First-principles data

## YCo₂AlC (Cmcm, orthorhombic)
DFT-PBEsol results
bulk modulus B0: 151 GPa

## VW₃B₈ (P6/mmm, hexagonal)
DFT-PBEsol results
bulk modulus B0: 332 GPa

## YVO4 (I41/amd)
PET-OMat-S+D3(BJ) (machine-learned potential) results
bulk modulus B0: 132 GPa
experiment: bulk modulus 138 GPa

## NaBeP (P4/nmm)
PET-OMat-S (machine-learned potential) results
bulk modulus B0: 49 GPa